DFT results

the copper gold selenide CuAuSe (I4₁/a) was studied in r²SCAN+rVV10, where its density equals 8.29 g/cm³, its energy above competing phases equals 263 meV/atom and its cohesive energy equals 3.41 eV/atom. Within DFT (r2SCAN), the lithium tantalum oxide LiTa₁₂O₁₂ (Pmm2) is found to have a density of 13.07 g/cm³, an energy above competing phases of 222 meV/atom, a cohesive energy of 7.20 eV/atom and a states at Fermi level of 0.36 per eV per atom. the scandium magnesium silicide Sc₃MgSi (Cmcm) was studied in DFT (r2SCAN), where its density equals 2.82 g/cm³, its energy above competing phases equals 136 meV/atom, its cohesive energy equals 4.00 eV/atom and its states at Fermi level equals 0.67 per eV per atom. Th₃Zr₂Sb₂S (P4/mmm) was studied in DFT (r2SCAN), where its density equals 9.01 g/cm³, its energy above competing phases equals 89 meV/atom, its cohesive energy equals 5.67 eV/atom and its states at Fermi level equals 0.86 per eV per atom. Within DFT (r2SCAN), the zinc tantalum nitride ZnTa₂N₄ (Fd3̄m) is found to have a density of 9.66 g/cm³, an energy above competing phases of 30 meV/atom and a cohesive energy of 6.21 eV/atom. Within HSE06+D3, Mn₂Te₂Se (C2/m) is found to have a density of 6.35 g/cm³. NaSbBrF₃ (R3̄) was studied in DFT (r2SCAN), where its density equals 3.70 g/cm³ and its cohesive energy equals 3.49 eV/atom. Within r²SCAN+U, the gadolinium nickel oxide Gd₂Ni₂O₅ (P4/mmm) is found to have a density of 8.18 g/cm³ and an energy above competing phases of 276 meV/atom.